First-principles data

| formula | space group | theory | result |
|---|---|---|---|
| BaPtSi | #198 | r2SCAN | K<sub>0</sub> 81 GPa |
| Rb6C36ClF5 | Pm | r²SCAN+rVV10 | theoretical density 2.97 g/cm^3; energy relative to competing phases 27 meV per atom; cohesion energy 6.68 eV/atom |
| MnB<sub>2</sub>O<sub>4</sub> | #15 | r²SCAN+U+rVV10 | highest magnetic moment on any atom 4.23 μB; μ<sub>0M</sub> 0.00 T; energetic preference for ferromagnetism over the lowest-lying alternative ordering -30 meV per magnetic atom |
| NaMgN | #57 | HSE06, on r²SCAN's cells | rate of change of the HSE06 band gap with pressure 81.8 meV per GPa |
| Cs2KCuF6 | Fm-3m | PBE | theoretical density 4.20 g/cm^3; energy relative to competing phases -73 meV per atom; cohesion energy 3.59 eV/atom |
| BaYFe4O7 | F-43m | r2SCAN | ΔE<sub>f</sub> -2.12 eV/atom |
| AuPO<sub>3</sub> | #46 | HSE06 | net spin moment 0.00 Bohr magnetons per atom |
| ZrTa<sub>5</sub>B<sub>4</sub>C<sub>4</sub> | #166 | r2SCAN | ΔE<sub>f</sub> -0.77 eV/atom |
| SmSbO4 | P2/c | r2SCAN | K<sub>0</sub> 141 GPa |
| GdTaGe | #129 | r2SCAN | ΔE<sub>f</sub> -0.68 eV/atom |
| PbSnTe<sub>2</sub> | #166 | r2SCAN | net spin moment 0.00 Bohr magnetons per atom |
| Li<sub>4</sub>CrTiO<sub>6</sub> | #5 | r2SCAN | highest magnetic moment on any atom 1.63 μB; μ<sub>0M</sub> 0.23 T; energetic preference for ferromagnetism over the lowest-lying alternative ordering 0.0 meV per magnetic atom |
| CoTeO<sub>4</sub> | #30 | r²SCAN+U+rVV10 | max. AM spin splitting 0.32 eV; average AM spin splitting 0.039 eV; E(lowest non-altermagnetic order) − E(lowest altermagnetic order) 0.0 meV per magnetic atom |
| nickel diphosphate | #12 | r2SCAN | calculated bandgap 2.78 eV |
| Li<sub>3</sub>La<sub>3</sub>W<sub>2</sub>O<sub>12</sub> | #1 | HSE06 | calculated bandgap 4.68 eV |
| LiCoN | Pnma | r²SCAN+rVV10 | cell volume per atom 9.9 Å³/atom |